Q: What does rev-vdW-DF2 give for Cl₂OW in #12?
A: The mean atomic volume is 19.1 Å³ per atom.

Q: What does HSE06+D3(BJ) give for C2MgN2Se2 in P21/c?
A: The theoretical band gap Eg is 3.97 eV.

Q: What does HSE give for Se₄Ti₅ in #87 (at a pressure of 7.5 GPa)?
A: The theoretical band gap Eg is 0.00 eV.

Q: What does r²SCAN give for Al₅CoPd₃Pt in #25?
A: The near-Fermi-level density of states (DOS, window half-width ≈ 0.2 eV) is 0.301 states/eV per atom, the near-EF spin polarization is 1.12 % and the highest spin moment of any atom is 1.008 μB.

Task: estimate the LDA result for Cd₂InO₆Ta in #146.
Answer: conduction-band effective mass 0.29 m_e

Q: What does PBEsol+U give for INiO₆Rb in #149 (at a pressure of 1.5 GPa)?
A: The theoretical smallest valence-to-conduction band gap at the same k-point is 1.710 eV.

Task: estimate the PET-OMAD-S (machine-learned potential) result for CSiTiV in #164 (-0.8% strain applied along the [0001] axis).
Answer: mean atomic volume 11.8 Å³ per atom

Task: estimate the r²SCAN result for In₅NSb₄ in #65.
Answer: mean atomic volume 26.2 Å³ per atom

Task: estimate the r²SCAN result for Al₆Ga₂Mn in #189 (+2% strain applied along the [0001] axis) (remark: doubtful).
Answer: near-Fermi-level density of states (DOS, window half-width ≈ 0.2 eV) 0.338 states/eV per atom

Q: What does HSE give for La2YIn3Se6 in C2/m?
A: The theoretical band gap Eg is 1.46 eV.

Task: estimate the PBEsol+SOC result for Ge₃Pu in #221 (remark: not the ground state).
Answer: magnetization M 1.00 μ_B/atom

Task: estimate the PET-MAD-S 1.6 (machine-learned potential) result for Cu₅Hg in #123 (remark: without LO-TO splitting).
Answer: highest phonon wavenumber at q = 0 (without LO–TO splitting) 227 cm⁻¹

Q: What does HSE06+BSE give for Ba₂O₇P₂ in #12?
A: The binding energy of the lowest zero-momentum exciton is 1.006 eV, the reflectance at 589 nm is 7.048 % and the refractive index at a wavelength of 589 nm is 1.723.

Q: What does PET-MAD-S 1.6+D3(BJ) (machine-learned potential) give for Ca₆Si₅SnSr₆ in #174 ((0001) plane strained biaxially by +0.75%)?
A: The mean atomic volume is 30.7 Å³ per atom.

Q: What does HSE give for CdI₆K₂Sn in #146 ((0001) plane strained biaxially by +2%)?
A: The theoretical smallest valence-to-conduction band gap at the same k-point is 2.340 eV, the hole effective mass (harmonic mean over directions) is 0.755 m_e, the E(ε) − E(0) is 2.678 meV/atom and the average in-plane normal stress (+ tensile, − compressive) is 0.503 GPa.

Task: estimate the r²SCAN result for ordered Ba₀.₅Sr₀.₅Co₂P₄ in #123 (at a pressure of 12 GPa).
Answer: near-Fermi-level density of states (DOS, window half-width ≈ 0.4 eV) 0.509 states/eV per atom

Q: What does GGA-PBEsol give for CuNiSe₄Zn₂ in #121?
A: The heat of formation is -0.34 eV/atom.

Task: estimate the PET-OMat-S (machine-learned potential) result for CuHf₂IrTi₂ in #123 ((001) plane strained biaxially by -3.6%).
Answer: mean atomic volume 16.6 Å³ per atom

Q: What does GGA-PBEsol give for Mn₃Pt in #115 (-1.6% strain applied along the [100] axis)?
A: The c-axis length is 3.773 Å, the ρ is 11.92 g/cm^3, the mean nearest-neighbour (NN) spacing is 2.559 Å, the shortest Pt–X distance (X in the first shell) is 2.561 Å, the maximum first-shell bond length around platinum is 2.696 Å and the strain averaged over the two transverse directions is 0.617 %.

Task: estimate the GGA-PBEsol result for AgAuIn₂ in #156.
Answer: heat of formation 0.02 eV/atom

Task: estimate the MACE-MPA-0 (machine-learned potential) result for PbNbNO2 in P4/mmm.
Answer: heat of formation -1.47 eV/atom

Q: What does TPSS give for B₄BiPSb₂ in #25?
A: The near-Fermi-level density of states (DOS, window half-width ≈ 0.2 eV) is 0.021 states/eV per atom.

Q: What does PET-OMAD-S (machine-learned potential) give for Br₃HgTl in #221?
A: The mean atomic volume is 32.5 Å³ per atom.

Task: estimate the r²SCAN result for HfMn₂O₉Pb₃ in #164.
Answer: mean atomic volume 12.1 Å³ per atom